Calculated properties

At the hybrid DFT (HSE06) level, C on Si's site next to Ti on Si's site in beta-Si3N4 in P63/m (in its lowest form at each charge) (remark: the supercell may bias an open shell's anisotropy; it may have changed its form; not checked against measurements) shows an E$_{form}$(ε$_{biax}$ = -2%) − E$_{form}$(ε$_{biax}$ = 0), (001) plane, q = -1, E$_{F}$ = E$_{V}$ of -218 meV.

At the hybrid DFT (HSE06) level, a S-for-N substitution neighboring interstitial N in AlN (aluminum nitride) (lowest formation energy configuration for each q) (remark: it may have changed its form; not checked against measurements) shows a change in defect formation energy at -2% biaxial strain in the (001) plane for charge state 0 of 600 meV.

According to hybrid DFT (HSE06), a Cl-for-O substitution neighboring a Ge-for-Zr substitution in monoclinic ZrO$_{2}$ (lowest formation energy configuration for each q) (remark: it may have changed its form; not checked against measurements) has an E$_{form}$(ε$_{biax}$ = -2%) − E$_{form}$(ε$_{biax}$ = 0), (001) plane, q = +1, E$_{F}$ = E$_{V}$ of -287 meV.